Simulation summary

InAlPSb in R3m, -1.2% biaxial strain in the (0001) plane
functional: PBEsol
density of states within about 0.2 eV of the Fermi energy: 0.109 states/eV per atom
elastic strain energy: 2.731 meV atom⁻¹
⟨σ<sub>∥</sub>⟩ (tension positive): -1.286 GPa

CuCo<sub>4</sub>Sc<sub>5</sub> in P4/mmm
functional: PBEsol
density of states within about 0.2 eV of the Fermi energy: 0.522 states/eV per atom